Calculations on the initial uptake of bis(cyclopentadienyl)dimethylhafnium with no inhibitor on clean Cu(111) versus β-Si₃N₄(0001) with surface densities of 6.0 nm⁻² OH and 6.0 nm⁻² NH (at 10 Pa precursor) with transition-state theory on r²SCAN+rVV10 (no better than guessing on published processes) (remark: this method missed its lab check on sticking probabilities; first steps on ideal surfaces, not a film's selectivity; the limits are for a further step that takes 1 s or no time; the slab has a lower form; this approach missed its lab check on selectivity; uptake on Cu(111) may be too high) yield a lower limit of log10 of the uptake rate on Cu(111) over that on hydroxylated Si3N4 (150 °C) of -4.3, a lower limit of log10 of the uptake rate on Cu(111) over that on hydroxylated Si3N4 (250 °C) of -4.8, a lower limit of log10 of the uptake rate on Cu(111) over that on hydroxylated Si3N4 (350 °C) of -4.1, a upper limit of log10 of the uptake rate on Cu(111) over that on hydroxylated Si3N4 (150 °C) of 0.4, a upper limit of log10 of the uptake rate on Cu(111) over that on hydroxylated Si3N4 (250 °C) of 0.3 and a upper limit of log10 of the uptake rate on Cu(111) over that on hydroxylated Si3N4 (350 °C) of 0.2.